Simulation summary

[r²SCAN] trigonal MgO6Ta2 (space group P321): mean Bader charge (Mg) = 1.76 e, mean Bader charge (Ta) = 3.05 e, mean Bader charge (O) = -1.31 e
[r²SCAN] trigonal Ac3Ga5O14Sn (space group P321): mean Bader charge (Ga) = 1.91 e, mean Bader charge (Ac) = 2.36 e, mean Bader charge (Sn) = 2.57 e, mean Bader charge (O) = -1.37 e
[r²SCAN] γ-O8P2Zn3 (space group P21/c): mean Bader charge (Zn) = 1.44 e, mean Bader charge (P) = 3.88 e, mean Bader charge (O) = -1.51 e
[r²SCAN] triclinic IrPdPt3 (space group P-1): mean Bader charge (Ir) = 0.15 e, mean Bader charge (Pd) = 0.12 e, mean Bader charge (Pt) = -0.09 e
[r²SCAN] tetragonal CoIr3La2Si4 (space group P-4m2): mean Bader charge (La) = 1.58 e, mean Bader charge (Co) = -0.24 e, mean Bader charge (Ir) = -1.64 e, mean Bader charge (Si) = 0.50 e
[r²SCAN] La2MnPd3As4 (space group P-4m2): mean Bader charge (La) = 1.63 e, mean Bader charge (Mn) = 0.74 e, mean Bader charge (Pd) = -0.50 e, mean Bader charge (As) = -0.63 e
[r2SCAN+rVV10] triclinic C16H28N2O10PtS4 (space group P-1): mean Bader charge (N) = -1.12 e, mean Bader charge (H) = 0.24 e, mean Bader charge (Pt) = 0.28 e, mean Bader charge (C) = 0.48 e, mean Bader charge (O) = -1.23 e, mean Bader charge (S) = -0.04 e
[r²SCAN] monoclinic Cu4Zn (space group C2/m): mean Bader charge (Cu) = -0.05 e, mean Bader charge (Zn) = 0.19 e
[r²SCAN] monoclinic Co2Ge2U (space group C2/m): mean Bader charge (U) = 1.56 e, mean Bader charge (Co) = -0.41 e, mean Bader charge (Ge) = -0.36 e
[r2SCAN+rVV10] orthorhombic CdSe (space group Pmmn): mean Bader charge (Cd) = 0.82 e, mean Bader charge (Se) = -0.82 e
[r²SCAN] monoclinic BaCoGe (space group C2/m): mean Bader charge (Ba) = 1.24 e, mean Bader charge (Co) = -0.30 e, mean Bader charge (Ge) = -0.94 e
[r²SCAN] CuPt-type AgPt: mean Bader charge (Pt) = -0.23 e, mean Bader charge (Ag) = 0.23 e
[r2SCAN+U] rhombohedral Li2O6PuSc (space group R3): mean Bader charge (Li) = 0.91 e, mean Bader charge (Sc) = 2.14 e, mean Bader charge (Pu) = 2.79 e, mean Bader charge (O) = -1.12 e
[r²SCAN] ZrV2 (space group P63/mmc): mean Bader charge (Zr) = 1.00 e, mean Bader charge (V) = -0.50 e
[r2SCAN+rVV10] triclinic C15H15Br2NO4 (space group P-1): mean Bader charge (C) = 0.36 e, mean Bader charge (H) = 0.06 e, mean Bader charge (O) = -1.19 e, mean Bader charge (N) = -1.33 e, mean Bader charge (Br) = -0.06 e
[r2SCAN+U] tetragonal NiO6RhTe (space group P42nm): mean Bader charge (Ni) = 1.43 e, mean Bader charge (Rh) = 1.71 e, mean Bader charge (Te) = 3.35 e, mean Bader charge (O) = -1.08 e
[r2SCAN+U] triclinic CrIn2O6Zn (space group P1): mean Bader charge (Zn) = 1.36 e, mean Bader charge (In) = 1.97 e, mean Bader charge (Cr) = 2.07 e, mean Bader charge (O) = -1.23 e
[r²SCAN] rhombohedral Ni3SiV2 (space group R-3m): mean Bader charge (V) = 1.03 e, mean Bader charge (Ni) = -0.70 e, mean Bader charge (Si) = 0.02 e
[r²SCAN] rhombohedral Co2FeV (space group R-3m): mean Bader charge (V) = 1.03 e, mean Bader charge (Fe) = -0.17 e, mean Bader charge (Co) = -0.43 e
[r²SCAN] hexagonal Al4Ni2Sc3 (space group P-6): mean Bader charge (Sc) = 1.47 e, mean Bader charge (Ni) = -2.48 e, mean Bader charge (Al) = 0.13 e
[r2SCAN+rVV10] monoclinic BiPd2Sr2 (space group C2/c): mean Bader charge (Sr) = 1.33 e, mean Bader charge (Pd) = -0.95 e, mean Bader charge (Bi) = -0.76 e
[r2SCAN+U] orthorhombic F2K2Mn2O7P2 (space group Pbcn): mean Bader charge (K) = 0.90 e, mean Bader charge (Mn) = 1.62 e, mean Bader charge (P) = 3.85 e, mean Bader charge (O) = -1.58 e, mean Bader charge (F) = -0.84 e
[r²SCAN] orthorhombic In4PtYb (space group Cmcm): mean Bader charge (Yb) = 1.39 e, mean Bader charge (Pt) = -1.52 e, mean Bader charge (In) = 0.03 e
[r²SCAN] tetragonal NaO4VZn (space group I-4): mean Bader charge (Na) = 0.90 e, mean Bader charge (Zn) = 1.38 e, mean Bader charge (V) = 2.25 e, mean Bader charge (O) = -1.13 e